Calculated properties

compound; symmetry; case; method; remark; result
CuHfNS; R-3m; -; HSE06; -; volume 14.1 Å³/atom
Mo2Ir5Pt; Amm2; Nb-on-Mo substitution (site 2 of 2), 1 in 8; r²SCAN+SOC; doubtful: it includes the strain energy of another functional's geometry; substitutional energy -1.37 eV
Pt9Li2Ag; P-3m1; -; r2SCAN; -; "electronic density of states near the Fermi level (within about 0.4 eV) 0.635 states/eV per atom; formation energy referenced to the Pm-3m phases of Pt3Ag and Pt3Li 11.18 meV per atom"
CaZnSn; F-43m; neutral Zn vacancy, 24-atom cell; LDA; -; electronic density of states near the Fermi level (within about 0.4 eV) 0.275 states/eV per atom
Ti2VS3; P6_322; -; PET-OMat-S (machine-learned potential); -; formation energy per atom -1.26 eV atom⁻¹
ZrAuGa; -; (110)-oriented film, about 13 Å thick; HSE06; -; work function Φ 3.98 eV
Fe3Pt2Ni3; P4mm; neutral Pt vacancy (next to 8 Fe and 4 Ni), 32-atom cell, from the pure elements; BEEF-vdW; doubtful: it includes the strain energy of another functional's geometry; E_form 2.26 eV
In6GaP5As2; Cm; Sb-on-As substitution (site 1 of 2), 1 in 6; B1WC; -; "calculated largest spacing between adjacent energy levels near the Fermi level 0.563 eV; calculated E_LUMO − E_HOMO 0.563 eV"